DFT results

According to r2SCAN+rVV10, AgCu2I4 in P-42m has a density of states at the Fermi energy including spin-orbit interaction of 0.64 per eV per atom. According to DFT-r2SCAN, Ti5Co in P63/mmc has a volume per atom of 15.9 Å³/atom. According to DFT-r2SCAN, CaSc4Al5 in P4/mmm has a width of the hyperbolic region of 0.00 eV and an average imaginary part of the interband relative permittivity (800–2500 nm) of 24. According to DFT-r2SCAN, La2Pd3GaAl4 in P-4m2 has a bulk elastic modulus of 98 GPa. According to DFT-r2SCAN, Ti₂Rh₅Au in Pbam, no. 55 has a volume per atom of 14.3 Å³/atom. According to r2SCAN+rVV10, Rb₃Tb₃TeS₈ in R3̄m, no. 166 has a volume per atom of 28.6 Å³/atom. According to r2SCAN+rVV10, Ba(SH)2 in P-3m1 has a Ba 5p orbital occupancy per atom of 6.0, a mean energy of the filled barium 5p states measured from the valence band edge of -11.59 eV, a H 1s orbital occupancy per atom of 0.6, a mean energy of the filled hydrogen 1s states measured from the valence band edge of -5.39 eV, a S 3p orbital occupancy per atom of 5.1 and a mean energy of the filled sulfur 3p states measured from the valence band edge of -1.47 eV. According to DFT-HSE06, SrIn₂CrF₈ in P1̄, no. 2 has a computed Eg^dir of 3.14 eV.